Computed values

When the initial uptake of (cyclopentadienyl)trimethoxohafnium with no inhibitor on non-crystalline WO₃ bearing 4.1 surface OH per nm² to mimic the native oxide of W metal in comparison with non-crystalline SiO₂ bearing 4.1 surface OH per nm² (precursor pressure of 10 Pa) is calculated with transition-state theory on rev-vdW-DF2//r²SCAN+rVV10 (no better than guessing on published processes) (remark: this method missed its lab check on sticking probabilities; first steps on ideal surfaces, not a film's selectivity; one patch of a glass that a learned potential made; the slab has a lower form; this approach missed its lab check on selectivity; uptake on oxidised W may be too high), the decimal log of the ratio of uptake rates on oxidized W and on SiO₂ at 150 °C is 0.0, the decimal log of the ratio of uptake rates on oxidized W and on SiO₂ at 250 °C is 0.3 and the decimal log of the ratio of uptake rates on oxidized W and on SiO₂ at 350 °C is 1.6.